Calculated properties

Task: estimate the AM05 result for MoNi$_2$W (space group Pm) (remark: doubtful: it includes the strain energy of another functional's geometry).
Answer: E$_{form}$ -0.03 eV/atom

Task: estimate the HSE result for CaPt$_2$Y (space group P4/mmm).
Answer: E$_{form}$ -1.15 eV/atom

Q: What does r²SCAN give for Ag$_2$NbZr$_3$ (space group P4/mmm)?
A: The E$_{form}$ is 0.01 eV/atom.

Q: What does GGA-PBEsol give for B$_2$BaO$_6$Zr (space group R-3)?
A: The E$_{form}$ is -3.00 eV/atom.

Task: estimate the r²SCAN result for Ba$_6$S$_2$Se$_3$Te (space group C2/m).
Answer: E$_{form}$ -2.34 eV/atom

Task: estimate the PET-MAD-S 1.6 (machine-learned potential) result for MgV$_5$ (space group Cmmm).
Answer: E$_{form}$ 0.21 eV/atom

Q: What does LDA give for Pt$_2$S$_2$Se$_4$Zr (space group C2/m)?
A: The E$_{form}$ is -0.80 eV/atom.

Q: What does PET-MAD-S 1.6 (machine-learned potential) give for AuBaGeSr (space group R3m)?
A: The E$_{form}$ is -0.66 eV/atom.

Q: What does TM give for HfZrMn4 (space group F-43m) (remark: doubtful: it includes the strain energy of another functional's geometry)?
A: The E$_{form}$ is -0.22 eV/atom.

Task: estimate the MACE-MPA-0 (machine-learned potential) result for AlNaS$_2$ (space group R-3m).
Answer: E$_{form}$ -1.18 eV/atom

Task: estimate the LDA result for MgPb$_3$S$_2$Se$_2$ (space group R3m) (remark: doubtful: it includes the strain energy of another functional's geometry).
Answer: E$_{form}$ -0.75 eV/atom

Task: estimate the r²SCAN result for Cd$_2$Hg$_2$SeTe$_3$ (space group Fmm2).
Answer: E$_{form}$ -0.40 eV/atom

Task: estimate the MS0 result for HgMg$_4$SeTe$_4$ (space group I-4) (remark: doubtful: it includes the strain energy of another functional's geometry).
Answer: E$_{form}$ -0.90 eV/atom

Task: estimate the HSE result for CaCu4P2 (space group R-3m).
Answer: E$_{form}$ -0.50 eV/atom

Q: What does GGA-PBEsol give for AlGa$_5$Ni$_4$V$_2$ (space group I4/mmm)?
A: The E$_{form}$ is -0.40 eV/atom.

Task: estimate the LAK result for CGe$_3$Si$_2$Sn$_2$ (space group Cm) (remark: doubtful: it includes the strain energy of another functional's geometry).
Answer: E$_{form}$ 0.31 eV/atom

Q: What does HSE give for C$_2$NbW$_2$ (space group R-3m)?
A: The E$_{form}$ is -0.26 eV/atom.

Q: What does LDA give for KBO2 (space group I-42d) (remark: doubtful: it includes the strain energy of another functional's geometry)?
A: The E$_{form}$ is -2.47 eV/atom.
As measured, KBO2 (trigonal, R-3c) has a formation enthalpy of -982 kJ/mol, or -2.54 eV/atom.

Q: What does MACE-MPA-0 (machine-learned potential) give for Ti3InO (space group Cmmm)?
A: The E$_{form}$ is -1.14 eV/atom.

Task: estimate the PET-OMat-S (machine-learned potential) result for Be$_2$MgSSe$_3$Zn (space group Cm).
Answer: E$_{form}$ -0.88 eV/atom

Task: estimate the PET-OMat-S (machine-learned potential) result for C7Ge4Si (space group P3m1).
Answer: E$_{form}$ 0.79 eV/atom

Q: What does r2SCAN+SOC give for Al$_5$LaRh (space group P4/mmm)?
A: The E$_{form}$ is -0.59 eV/atom.

Task: estimate the r2SCAN+D3(BJ) result for BaIBr (space group Pnma) (remark: doubtful: it includes the strain energy of another functional's geometry).
Answer: E$_{form}$ -2.60 eV/atom

Task: estimate the PET-OMat-S (machine-learned potential) result for Cu$_2$NiPt (space group I4/mmm).
Answer: E$_{form}$ -0.07 eV/atom